First-principles data

Task: estimate the r2SCAN+rVV10 result for RbPrSe4 in I4/mcm.
Answer: shear modulus μ 21 GPa and elastic modulus (E) 53 GPa

Q: What does r2SCAN+rVV10 give for orthorhombic K₂AsP in P2₁2₁2₁?
A: The shear modulus μ is 12 GPa and the elastic modulus (E) is 29 GPa.

Task: estimate the r²SCAN result for orthorhombic CuLi₂Sb in Cmcm.
Answer: shear modulus μ 20 GPa and elastic modulus (E) 52 GPa

Task: estimate the r2SCAN+rVV10 result for ScZr3Te4 in P-3m1.
Answer: shear modulus μ 61 GPa and elastic modulus (E) 150 GPa

Task: estimate the r²SCAN result for Ti3N2Se in P63/mmc.
Answer: shear modulus μ 116 GPa and elastic modulus (E) 292 GPa

Q: What does r²SCAN give for hexagonal BeTiSi in P6₃/mmc?
A: The shear modulus μ is 110 GPa and the elastic modulus (E) is 262 GPa.

Task: estimate the r²SCAN result for cubic Al₄SiO₈ in F-43m.
Answer: shear modulus μ 115 GPa and elastic modulus (E) 281 GPa

Q: What does LDA give for cubic Al₂Pd in Fm-3m?
A: The shear modulus μ is 39 GPa and the elastic modulus (E) is 107 GPa.

Task: estimate the r²SCAN result for ThCr2Si2-type Co₂RbSe₂ in I4/mmm.
Answer: shear modulus μ 26 GPa and elastic modulus (E) 65 GPa

Task: estimate the r²SCAN result for Zn₂SiO₄ phase III.
Answer: shear modulus μ 38 GPa and elastic modulus (E) 99 GPa

Task: estimate the r2SCAN+rVV10 result for monoclinic YAl₃B₃O₁₂H₃ in Cc.
Answer: shear modulus μ 82 GPa and elastic modulus (E) 213 GPa

Q: What does r²SCAN give for orthorhombic Gd₂Ba₆Te₃O₁₈ in Immm?
A: The shear modulus μ is 60 GPa and the elastic modulus (E) is 154 GPa.

Task: estimate the r²SCAN result for perovskite-type Rh₃ScB.
Answer: shear modulus μ 104 GPa and elastic modulus (E) 268 GPa

When MoS2 (P63/mmc) is measured, the Young's modulus is 330 GPa (suspended thin sheets, average).
Q: What does LDA give for hexagonal MoS₂ in P6₃/mmc?
A: The shear modulus μ is 45 GPa and the elastic modulus (E) is 108 GPa.

Q: What does r²SCAN give for monoclinic TiHf₅Ba₂Ra₄O₁₈ in C2/m?
A: The shear modulus μ is 108 GPa and the elastic modulus (E) is 268 GPa.

Q: What does r2SCAN+rVV10 give for In3AsTe2 in P-3m1?
A: The shear modulus μ is 29 GPa and the elastic modulus (E) is 75 GPa.